## bare Cu(111) vs. hydroxylated m-ZrO₂(-111), σ(μ-OH) = 4.5 nm⁻², initial uptake of tetrakis(tert-butoxo)hafnium with no inhibitor, at 10 Pa precursor
transition-state theory on optB88-vdW//r2SCAN+rVV10 (no better than guessing on published processes) results
remark: r2SCAN+rVV10 missed its lab check on sticking probabilities; first steps on ideal surfaces, not a film's selectivity; this approach missed its lab check on selectivity
log10 of the Cu(111)/ZrO₂ uptake rate ratio at 150 °C: -0.5